Simulation summary

Calculations on MoNiP (P6̄2m, hexagonal) with r²SCAN yield a r²SCAN adhesion energy per unit area on zinc (0001) of 1.85 J/m^2 and a ratio of work of adhesion to work of cohesion for the interface with Zn(0001) (DFT-r2SCAN) of 2.372.
Calculations on MoAlGe (P3212) with r²SCAN yield a r²SCAN adhesion energy per unit area on zinc (0001) of 2.33 J/m^2.